Formula; Symmetry; Case; expt.; Theory; Remark; Result
LuAlSi; Cmcm, orthorhombic; -; -; r2SCAN meta-GGA; -; "λ 0.27; partial λ of the lowest three phonon branches relative to λ_tot 24 %; superconducting critical temperature T_c 0.00 K; superconducting critical temperature T_c (anisotropic calculation) 0.00 K; electronic specific heat coefficient γ including electron-phonon enhancement 2.3 mJ/(K² mol of formula units); N_↑(E_F) + N_↓(E_F) 0.26 per eV per atom"
SrSi7P10; P1, triclinic; valence-band holes; -; r2SCAN + SOC; The undoped crystal's own electrons and holes change the coefficient by 10 μV/K or more up to 10¹⁹ per cm³ at 900 K, and the second set's often at heavier doping and lower temperature too. Those values hang on the gap, and on giving electrons and holes the same relaxation time. r2SCAN usually makes a gap too narrow. HSE06 gives these bands a gap of 1.36 eV; "maximum PF/τ at 300 K 9.2 ×10¹⁰ W/(m K² s); maximum PF/τ at 600 K 14 ×10¹⁰ W/(m K² s); maximum PF/τ at 900 K 15 ×10¹⁰ W/(m K² s)"
Al2O3; C2/m, monoclinic; -; -; r2SCAN meta-GGA; -; "Al RMS displacement per axis at 0 K 0.044 Å; O RMS displacement per axis at 0 K 0.053 Å"
α-HfF4; -; T = 300 K; -; r2SCAN meta-GGA; -; "lattice thermal conductivity 5.7 W/m-K; isotopically pure κ_ph 5.7 W/m-K; lattice thermal conductivity of a polycrystal with 100 nm grains 4.4 W/m-K; lattice component of thermal diffusivity 2.0 mm²/s; heat capacity at constant volume (C_v) 2.87 MJ/(m³ K); mode-heat-capacity-weighted average anharmonic linewidth as a percentage of frequency 2.4"
SrCaAl4O8; Imm2, orthorhombic; T = 300 K; -; r2SCAN meta-GGA; -; "cutoff frequency for 50% of the phonon heat transport 70 cm^-1; cutoff frequency for 90% of the phonon heat transport 428 cm^-1"
beta-K2Te2; -; -; -; r2SCAN+rVV10; -; "phonon free energy at 50 K 15 meV atom⁻¹; phonon free energy at 100 K 5 meV atom⁻¹; phonon free energy at 200 K -28 meV atom⁻¹; phonon free energy at 298 K -74 meV atom⁻¹; phonon free energy at 600 K -258 meV atom⁻¹; phonon free energy at 1000 K -562 meV atom⁻¹"
ZnSe; R3m, rhombohedral; -; ZnSe (phase not stated): electronic permittivity = 5.9 (optical dielectric constant); r2SCAN meta-GGA; -; "wavenumber of the most intense Raman band 202 cm^-1; area percentage of the strongest Raman peak 35; absolute Raman efficiency of the dominant peak 9.1 ×10⁻⁹ per cm per sr; combined scattering efficiency of all Raman-active modes 26 ×10⁻⁹ per cm per sr; average electronic contribution to the dielectric constant 6.33"
Sr(VO)2(PO4)2; Fdd2, orthorhombic; -; -; r2SCAN+U; without LO-TO splitting; top zone-centre optical mode 1127 cm^-1